First-principles data

Formula, Space group, Case, measured, Theory, Result
rhombohedral Ge₂As₂STe₄, "R3m, no. 160", "biaxial ε_∥ = +1%, (0001) plane", -, rev-vdW-DF2, unit cell dimension a 4.071 Å; lattice parameter c 50.72 Å; volumetric mass density 5.732 g/cc; mean distance to the closest neighbouring atom 2.794 Å; shortest As–neighbor distance in the first coordination shell 2.836 Å; longest As bond length in the first coordination shell 3.037 Å
Mg2TiGeO6, R3, at 20 GPa, -, r²SCAN, unit cell dimension a 4.886 Å; lattice parameter c 13.22 Å; volumetric mass density 4.832 g/cc; mean distance to the closest neighbouring atom 1.858 Å; shortest Ti–neighbor distance in the first coordination shell 1.854 Å; longest Ti bond length in the first coordination shell 2.032 Å
orthorhombic cadmium indate (CdIn₂O₄), "Imma, no. 74", "biaxial ε_∥ = +0.75%, (001) plane", "unstrained CdIn2O4 (spinel, Fd-3m): density = 6.92 g/cm³ (powder)", GGA-PBEsol, unit cell dimension a 6.424 Å; b 6.625 Å; lattice parameter c 9.141 Å; volumetric mass density 6.932 g/cc; mean distance to the closest neighbouring atom 2.124 Å; shortest Cd–neighbor distance in the first coordination shell 2.280 Å
monoclinic GeSi₅N₈, "Pm, no. 6", "biaxial ε_∥ = -1.5%, (001) plane", -, GGA-PBEsol, unit cell dimension a 7.563 Å; b 2.895 Å; lattice parameter c 7.740 Å; volumetric mass density 3.649 g/cc; mean distance to the closest neighbouring atom 1.733 Å; shortest N–neighbor distance in the first coordination shell 1.719 Å
monoclinic Pb₂Fe₃O₅, "P2/m, no. 10", -, -, PBE+U, unit cell dimension a 4.065 Å; b 3.627 Å; lattice parameter c 10.37 Å; angle β between the conventional lattice vectors a and c 101.3 °
rhombohedral Sb₂FeGaO₆, "R3, no. 146", -, -, GGA-PBE, unit cell dimension a 5.652 Å; lattice parameter c 14.51 Å; volumetric mass density 5.771 g/cc; mean distance to the closest neighbouring atom 1.953 Å; shortest O–neighbor distance in the first coordination shell 1.924 Å; longest O bond length in the first coordination shell 2.266 Å
trigonal Cd₂SeTe, "P3m1, no. 156", -, -, GGA-PBEsol, unit cell dimension a 4.443 Å; lattice parameter c 7.273 Å; volumetric mass density 5.762 g/cc; mean distance to the closest neighbouring atom 2.679 Å
monoclinic Sn₃SiO₈, "P2/m, no. 10", at a pressure of 10 GPa, -, r²SCAN, unit cell dimension a 4.520 Å; b 3.063 Å; lattice parameter c 9.170 Å; volumetric mass density 6.701 g/cc; mean distance to the closest neighbouring atom 1.919 Å
orthorhombic ZrHfN₂, "Pmmn, no. 59", uniaxial strain ∥ [010]: -0.75%, -, GGA-PBE, unit cell dimension a 3.175 Å; b 5.427 Å; lattice parameter c 5.504 Å; volumetric mass density 10.43 g/cc; mean distance to the closest neighbouring atom 2.266 Å; shortest Zr–neighbor distance in the first coordination shell 2.300 Å
trigonal ScGe₂SbSe₅, "P3m1, no. 156", -, -, rev-vdW-DF2, unit cell dimension a 3.961 Å; lattice parameter c 15.98 Å; volumetric mass density 5.405 g/cc; mean distance to the closest neighbouring atom 2.744 Å; shortest Sb–neighbor distance in the first coordination shell 2.771 Å; longest Sb bond length in the first coordination shell 3.062 Å
orthorhombic K₃CuFeO₄, "Cmcm, no. 63", -, -, PBE+U, unit cell dimension a 6.226 Å; b 9.257 Å; lattice parameter c 10.99 Å
monoclinic Mn₂As₃O₁₀, "P2₁/m, no. 11", -, -, PBE+U, unit cell dimension a 4.962 Å; b 9.031 Å; lattice parameter c 9.448 Å; angle β between the conventional lattice vectors a and c 97.10 °
trigonal InGa₃N₃As, "P3m1, no. 156", -, -, GGA-PBEsol, unit cell dimension a 3.439 Å; lattice parameter c 11.61 Å; volumetric mass density 6.157 g/cc; mean distance to the closest neighbouring atom 2.041 Å
MgGeN2, R-3m, -0.8% uniaxial strain along [0001], "unstrained MgGeN2 (Pna21): density = 4.41 g/cm³ (X-ray density, X-ray powder diffraction)", GGA-PBE, unit cell dimension a 2.994 Å; lattice parameter c 14.91 Å; volumetric mass density 5.376 g/cc; mean distance to the closest neighbouring atom 2.095 Å; shortest N–neighbor distance in the first coordination shell 2.058 Å; longest N bond length in the first coordination shell 2.205 Å
cadmium chloride (CdCl₂), -, two-dimensional (2D) nanosheet, -, GGA-PBEsol, unit cell dimension a 3.815 Å; mean distance to the closest neighbouring atom 2.630 Å; height difference Δz between the highest and lowest atoms 2.876 Å
trigonal TaNbN, "P3m1, no. 156", uniaxial strain ∥ [0001]: +1%, -, GGA-PBEsol, unit cell dimension a 3.086 Å; lattice parameter c 4.858 Å; volumetric mass density 11.93 g/cc; mean distance to the closest neighbouring atom 2.155 Å; shortest N–neighbor distance in the first coordination shell 2.151 Å; longest N bond length in the first coordination shell 2.163 Å